First-principles data

vdW-DF3-opt1 run on Te4Zr3 [R-3m, No. 166] finished: density of states within about 0.2 eV of the Fermi level = 0.655 states/eV per atom
DFT (r2SCAN) run on Cd2NSnY [P4/mmm, No. 123] finished: density of states within about 0.2 eV of the Fermi level = 0.213 states/eV per atom, shear modulus (Hill average) = 41.34 GPa, Young's modulus (Hill average) = 106.8 GPa, elastic constant C11 = 117.0 GPa, elastic constant C12 = 71.84 GPa, elastic constant C13 = 52.56 GPa
DFT (PBEsol) run on Ca2La2Ru [P4/mmm] finished: density of states within about 0.2 eV of the Fermi level = 0.947 states/eV per atom, shear modulus (Hill average) = 17.56 GPa, Young's modulus (Hill average) = 45.67 GPa, elastic constant C11 = 70.58 GPa, elastic constant C12 = 36.03 GPa, elastic constant C13 = 19.59 GPa
r²SCAN+D3(BJ) run on gold difluoride [Cmce, No. 64] finished: density of states within about 0.2 eV of the Fermi level = 0.450 states/eV per atom
DFT (r2SCAN) run on SrMgAg2In2 [P-3m1], +1.5% shear strain between [1-100] and [0001] finished: density of states within about 0.2 eV of the Fermi level = 0.395 states/eV per atom, energy relative to the unstrained cell = 0.286 meV/atom, shear stress = 0.254 GPa
N12 run on CuGaSn [F-43m, No. 216] finished: density of states within about 0.2 eV of the Fermi level = 0.361 states/eV per atom, mean Fermi velocity = 11.92 10⁵ m/s
hybrid DFT (HSE06) run on Pb2Te3 [R-3m] finished: density of states within about 0.2 eV of the Fermi level = 0.708 states/eV per atom
AM05 run on PdNi2Ge4 [R-3m], +4.5% biaxial strain in the (0001) plane finished: density of states within about 0.2 eV of the Fermi level = 0.379 states/eV per atom
LAK run on LuZr3N4 [Pm-3m] finished: density of states within about 0.2 eV of the Fermi level = 0.279 states/eV per atom
PBEsol+SOC run on DyPtSi3 [I4mm, No. 107] finished: density of states within about 0.2 eV of the Fermi level = 1.496 states/eV per atom, largest spin moment on one atom = 4.435 μB, largest orbital moment on one atom, in size = 2.900 μB
DFT (r2SCAN) run on Co2In3 [P-3m1, No. 164] finished: density of states within about 0.2 eV of the Fermi level = 0.586 states/eV per atom, spin polarisation near the Fermi level = -52.99 %, largest spin moment on one atom = 1.201 μB
LAK run on CoGaNi2 [P4/mmm, No. 123], using the PtNi2Ga cell parameters finished: density of states within about 0.2 eV of the Fermi level = 0.588 states/eV per atom, mean Fermi velocity = 3.422 10⁵ m/s, spin polarisation near the Fermi level = -36.41 %, largest spin moment on one atom = 1.984 μB
hybrid DFT (HSE06) run on Rh2CuAl [P4/mmm] finished: density of states within about 0.2 eV of the Fermi level = 0.566 states/eV per atom, mean Fermi velocity = 4.460 10⁵ m/s
r²SCAN+rVV10 run on CrNi2 [Immm, No. 71], using the MoNi2 cell parameters finished: density of states within about 0.2 eV of the Fermi level = 0.989 states/eV per atom, mean Fermi velocity = 2.683 10⁵ m/s
DFT (r2SCAN) run on Hf2InC [R-3m] finished: density of states within about 0.2 eV of the Fermi level = 0.223 states/eV per atom, mean Fermi velocity = 6.791 10⁵ m/s, Drude plasma energy (mean over directions) = 4.280 eV, Drude plasma energy (in the basal plane) = 5.002 eV, Drude plasma energy (along c) = 2.215 eV, resistivity times mean free path, ρλ (mean over directions) = 20.07 10⁻¹⁶ Ω m²
hybrid DFT (HSE06) run on SrMgGaAl2 [Imm2] finished: density of states within about 0.2 eV of the Fermi level = 0.225 states/eV per atom
DFT (r2SCAN) run on C3NbRuW [Cm, No. 8] finished: density of states within about 0.2 eV of the Fermi level = 0.281 states/eV per atom, Drude plasma energy (mean over directions) = 3.022 eV, resistivity times mean free path, ρλ (mean over directions) = 21.59 10⁻¹⁶ Ω m²
DFT (r2SCAN) run on MoNb6Pd [I4/mmm, No. 139] finished: density of states within about 0.2 eV of the Fermi level = 0.732 states/eV per atom
DFT (PBEsol) run on CuSr2Zn [Amm2, No. 38] finished: density of states within about 0.2 eV of the Fermi level = 0.609 states/eV per atom, mean Fermi velocity = 4.483 10⁵ m/s, shear modulus (Hill average) = 13.46 GPa, Young's modulus (Hill average) = 34.75 GPa, Drude plasma energy (mean over directions) = 3.995 eV, resistivity times mean free path, ρλ (mean over directions) = 17.49 10⁻¹⁶ Ω m²
MS1 run on tin arsenide [P63/mmc, No. 194], using the AlAs cell parameters finished: density of states within about 0.2 eV of the Fermi level = 0.309 states/eV per atom, mean Fermi velocity = 9.676 10⁵ m/s
hybrid DFT (HSE06) run on AlBa2Si [R3m, No. 160], using the Ba2GaAl cell parameters finished: density of states within about 0.2 eV of the Fermi level = 0.655 states/eV per atom, mean Fermi velocity = 3.728 10⁵ m/s
r²SCAN+D3(BJ) run on InGa3Sb3As [P3m1] finished: density of states within about 0.2 eV of the Fermi level = 0.043 states/eV per atom
DFT (r2SCAN) run on CoMnRuSn [Pmmm, No. 47] finished: density of states within about 0.2 eV of the Fermi level = 0.572 states/eV per atom, mean Fermi velocity = 2.863 10⁵ m/s, spin polarisation near the Fermi level = -7.23 %, shear modulus (Hill average) = 87.06 GPa, Young's modulus (Hill average) = 221.5 GPa, largest spin moment on one atom = 3.760 μB
DFT (r2SCAN) run on ZrCu2Zn [Fm-3m] finished: density of states within about 0.2 eV of the Fermi level = 0.324 states/eV per atom, mean Fermi velocity = 5.898 10⁵ m/s